DFT results

Compound	Case	Theory	Remark	Result
HF2⁻-induced Si–Si cleavage of Si(SiH3)(OH)2-SiH3 in water (cluster model for Si)	extra explicit waters: 3, etchant: 1 M, mechanism: associative	ωB97M-V/SMD//B3LYP-D4	this method missed its lab check	Gibbs free energy of the reactant complex relative to the separated reactants at 25 °C 13.8 kJ mol⁻¹; free energy of TS1 with respect to the isolated reactants at 25 °C (Si–F formation with 2 H transfers) 43.3 kJ mol⁻¹; relative Gibbs energy of intermediate 1 (adduct, 25 °C, separated reactants = 0) 29.2 kJ mol⁻¹; G_rel of the second TS (Si–Si bond rupture, 25 °C, zero at the isolated reactants) 46.8 kJ mol⁻¹; Gibbs free energy of the second intermediate (bond cleaved, new group on the central atom) relative to the separated reactants at 25 °C 35.4 kJ mol⁻¹; Gibbs free energy of the product complex relative to the separated reactants at 25 °C -112.0 kJ mol⁻¹
Ge–Si bond cleavage in GeH(GeH3)(SiH3)-SiH3 (a cluster model of SiGe) by HF2⁻ in aqueous solution	direct reaction in 1 M etchant without forming an adduct, 3 extra explicit solvent waters	PBE0-D3(BJ)/SMD//B3LYP-D4	this method missed its lab check	Gibbs free energy of the reactant complex relative to the separated reactants at 25 °C 29.0 kJ mol⁻¹; Gibbs energy of the transition state relative to the separated reactants (Si-F forms, Ge-F forms, Ge-Si breaks and H transfer, 25 °C) 179.5 kJ/mol; Gibbs free energy of the product complex relative to the separated reactants at 25 °C 55.7 kJ mol⁻¹
Ge–Si bond cleavage in Ge(GeH3)2(OH)-SiH3 (a cluster model of SiGe) by OH⁻ in aqueous solution	extra explicit waters: 3, etchant: 1 M, mechanism: associative	r2SCAN-D4/SMD//B3LYP-D4	this method missed its lab check	Gibbs free energy of the reactant complex relative to the separated reactants at 25 °C 5.2 kJ mol⁻¹; free energy of TS1 (Ge–O formation with H transfer) relative to the isolated reactants at 25 °C 27.8 kJ mol⁻¹; relative Gibbs energy of intermediate 1 (adduct, 25 °C, separated reactants = 0) 32.7 kJ mol⁻¹; ΔG(isolated reactants → transition state 2) for cleavage of the Ge–Si bond at 25 °C 85.7 kJ mol⁻¹; Gibbs free energy of the second intermediate (bond cleaved, new group on the central atom) relative to the separated reactants at 25 °C 77.7 kJ mol⁻¹; free energy of the H-transfer transition state TS3 relative to the isolated reactants at 25 °C 75.5 kJ mol⁻¹
the aqueous cleavage of the Ge-O bond of Ge(OH)3-OGe(OH)3 (a cluster model of GeO2) by H3PO4	3 further explicit waters, etchant at 1 mol/L, associative path	PBE0-D3(BJ)/SMD//B3LYP-D4	this method missed its lab check	Gibbs free energy of the reactant complex relative to the separated reactants at 25 °C -3.6 kJ mol⁻¹; G(TS1) − G(separated reactants) for Ge–O formation at 25 °C 19.5 kJ mol⁻¹; G(adduct intermediate) − G(separated reactants) at 25 °C 14.9 kJ mol⁻¹; G(TS2) − G(separated reactants) for Ge–O bond breaking with H transfer at 25 °C 30.2 kJ mol⁻¹; Gibbs free energy of the product complex relative to the separated reactants at 25 °C 6.0 kJ mol⁻¹
reaction in water in which the HO2⁻ anion oxidizes the Ge–H bond of GeH3-H	one-step oxidation, [etchant] = 1 M, 3 extra explicit H2O	PBE0-D3(BJ)/SMD//B3LYP-D4	this method missed its lab check	Gibbs free energy of the reactant complex relative to the separated reactants at 25 °C 16.1 kJ mol⁻¹; Gibbs energy of the transition state relative to the separated reactants (Ge-O forms, H-O forms, Ge-H breaks, O-O breaks and H transfer, 25 °C) 115.1 kJ/mol; Gibbs free energy of the product complex relative to the separated reactants at 25 °C -341.3 kJ mol⁻¹
H2PO4⁻-assisted hydrolysis of the Si–O bond in Si(OSiH3)2F-OSiH3 (SiO2 cluster model) in aqueous solution	extra explicit waters: 3, etchant: 1 M, mechanism: associative	ωB97M-V/C-PCM//B3LYP-D4	this method missed its lab check	Gibbs free energy of the reactant complex relative to the separated reactants at 25 °C 24.9 kJ mol⁻¹; G(TS1) − G(separated reactants) for Si–O formation at 25 °C 48.8 kJ mol⁻¹; relative Gibbs energy of intermediate 1 (adduct, 25 °C, separated reactants = 0) 44.6 kJ mol⁻¹; ΔG of TS2 vs. separated reactants (H transfer, 25 °C) 37.9 kJ mol⁻¹; Gibbs energy ΔG of the 2nd intermediate (addition complex) relative to the infinitely separated reactants at 25 °C 34.9 kJ mol⁻¹; ΔG(separated reactants → adduct IM3) at 25 °C 50.2 kJ mol⁻¹
the aqueous cleavage of the Ga-O bond of Ga(OH)2(H2O)-OGa(OH)2(H2O) (a cluster model of Ga2O3) by HF with H3O⁺	3 further explicit waters, etchant at 1 mol/L, its parts already together, a path on which the metal first binds the new group	r2SCAN-D4/SMD//B3LYP-D4	this method missed its lab check; includes the metal's uptake of water; the metal may hold too few waters; forms with a further bridge, which can be much lower, were left out	Gibbs free energy of the reactant complex relative to the separated reactants at 25 °C -42.1 kJ mol⁻¹; G(TS1) − G(separated reactants) for Ga–F formation at 25 °C -16.4 kJ mol⁻¹; Gibbs free energy of the intermediate (bond intact, new non-water ligand on the metal) relative to the separated reactants at 25 °C -87.7 kJ mol⁻¹; G(TS2) − G(separated reactants) for Ga–O bond breaking with H transfer at 25 °C -39.2 kJ mol⁻¹; Gibbs free energy of the product complex relative to the separated reactants at 25 °C -52.9 kJ mol⁻¹
the aqueous oxidation of the Ge-Ge bond of GeF3-GeH3 (a cluster model of germanium) by H2O2	3 further explicit waters, etchant at 1 mol/L, multistep oxidation	r2SCAN-D4/SMD//B3LYP-D4	this method missed its lab check	Gibbs free energy of the reactant complex relative to the separated reactants at 25 °C 18.7 kJ mol⁻¹; first-step activation free energy measured from the separated reactants (Ge–O formation with Ge–Ge scission and H transfer, 25 °C) 38.8 kJ mol⁻¹; Gibbs energy of the first intermediate relative to the separated reactants (with the bond broken and nothing in its place, 25 °C) 17.1 kJ/mol; Gibbs free energy of the second intermediate (bond cleaved, nothing in its place) relative to the separated reactants at 25 °C 23.7 kJ mol⁻¹; Gibbs energy of the third intermediate relative to the separated reactants (with the bond broken and nothing in its place, 25 °C) 14.7 kJ/mol; Gibbs energy of the fourth transition state relative to the separated reactants (Ge-O forms, O-O breaks and H transfer, 25 °C) 47.3 kJ/mol